Computed values

[DD-r²SCAN] α-quartz silica, point defect Bi_Si, total magnetic moment 0 μB for q = +1 and 1 μB for q = 0 (remark: one vibration describes it poorly; such values missed their lab check): Huang–Rhys factor on the q = +1 potential energy surface, starting from the q = 0 structure = 78, effective phonon energy ħΩ in charge state +1, along the +1/0 configuration coordinate = 18 meV, Huang–Rhys factor on the q = 0 potential energy surface, starting from the q = +1 structure = 54, effective phonon energy ħΩ in charge state 0, along the +1/0 configuration coordinate = 22 meV, PL band width W(0 K) for electron capture by the +1 state = 0.51 eV, emission bandwidth at 0 K for hole capture by a center of charge 0 = 0.60 eV
[r²SCAN+rVV10//rev-vdW-DF2] RhCl(PF₃)₂* + Al* → Rh(PF₃)₂* + AlCl* on Rh(211) (remark: this method puts whole depositions too far uphill; a bond is so stretched that an adsorbate may be little more than its pieces; the slab's lower magnetic state isn't used): ΔrE for separately adsorbed species = -0.51 eV